Calculated properties

Q: What does HSE06 give for O on N's site next to a vacancy of B in h-BN (P63/mmc) (at the measured lattice, charge -1, spin 1/2, about C2v symmetry, nucleus: N with 3 B at 1.44 to 1.49 Å, 2.47 Å from the atom with the most spin, mean of 2 alike)?
A: The isotropic ¹⁴N hfcc is 8.29 MHz, the dipolar hyperfine coupling T of ¹⁴N (A∥ = A_iso + 2T) is 1.30 MHz, the ¹⁴N nuclear quadrupole coupling constant is -0.14 MHz, the electric field gradient asymmetry parameter is 0.79, the net unpaired spin inside the atomic Voronoi polyhedron is 0.021 electrons and the atomic s spin population ρ_s (PAW sphere) is 0.003 electrons.

Task: estimate the HSE06 result for gallium vacancy near the heterointerface of pseudomorphic Al₀.₅Ga₀.₅N grown on GaN(0001) (GaN (0001̄) N-face against Al₀.₅Ga₀.₅N, interface 2, 1.0 Å into Al₀.₅Ga₀.₅N, site bonded to 4 N) (remark: one site in one model; one charge is only metastable; the defect moves or rebonds away from this site; this method missed its lab check).
Answer: E_T,vert(+4→+3) − E_V(GaN) 0.73 eV, relaxation energy after the vertical transition from charge +4 to +3 0.77 eV, E_T,vert(+3→+4) − E_V(GaN) -0.58 eV, relaxation energy after the vertical transition from charge +3 to +4 0.55 eV and offset ΔQ of the potential energy minima in the configuration coordinate diagram, +4/+3 1.8 amu^½ Å

Q: What does DD-RSH-CAM give for the Ar interstitial (Arᵢ) in antiferroelectric ZrPbO₃ (remark: this charge state isn't settled)?
A: The Ar–Pb nearest-neighbour bond length for charge +2 is 2.84 Å, the Ar–O nearest-neighbour bond length for charge 0 is 2.53 Å and the Ar–O nearest-neighbour bond length for charge -2 is 2.47 Å.

Q: What does LAK on r²SCAN geometries give for a Zn atom (bonded to 4 O at 1.88 to 1.96 Å) in amorphous InZnO_x (In/Zn = 1/3) (undefected host, quenched structure no. 6) (remark: such values missed their lab check; a learned potential made the glass; the sign means little, as η is near 1)?
A: The ⁶⁷Zn quadrupolar coupling constant C_Q is -14.9 MHz.

Task: estimate the r²SCAN result for a Ga atom (bonded to 4 O; 3.84 Å from the defect) at an O vacancy holding one H (charge -1; as H on metal; the missing O was bonded to 1 In and 2 Ga; nearest metals Ga at 1.7 Å, Ga at 1.9 Å, In at 1.9 Å, In at 3.2 Å and In at 3.3 Å) in amorphous In-Ga oxide (In:Ga = 2:1) (remark: not checked against measurements; a learned potential made the glass; it may ionize in a larger cell; metals trap two of the electrons, and in HSE06 such forms are almost never as stable as charge +1; without the cell's charged background, about 0.2 eV higher per unit of positive charge; with the core hole its sign may differ).
Answer: initial-state Ga 1s core-level binding energy shift relative to the Ga average in the defect-free film 0.18 eV and Ga 1s binding energy shift in the initial-state approximation, relative to the same atom without the defect 0.16 eV

Task: estimate the rev-vdW-DF2 with HSE06 band edges result for C on Al's site in GaAl3P4 (P-43m) (an ordered alloy, with the pure elements as reservoirs) (remark: not checked against measurements).
Answer: formation energy (E_F = E_g/2) 4.45 eV and q minimizing the formation energy E_f(q) at E_F = E_g/2 above the VBM 1 e

Task: estimate the RPBE on r²SCAN geometries result for interstitial K in amorphous Pd₈₀Si₂₀ (starting positions at the largest voids, after relaxation, mean over sites) (remark: the same calculation in r2SCAN missed its lab check; a learned potential made the glass; single hops understate the barrier to diffusion).
Answer: minimum single-hop barrier 1.23 eV

Q: What does HSE06+D3(BJ)//r²SCAN+rVV10 give for Zn_2 on the (101) face of α-cristobalite SiO₂, single silanol number 4.9 OH/nm² (most stable structure located, not reacted with the substrate) (remark: the same calculation in r2SCAN+rVV10 missed its lab check)?
A: The E_b = [n E_adatom/slab − E_cluster/slab − (n − 1) E_slab]/n is 0.03 eV, the energy to remove one atom from the cluster as an isolated adatom is 0.07 eV and the cluster binding energy per atom with respect to atoms in vacuum (> 0 if bound) is 0.32 eV.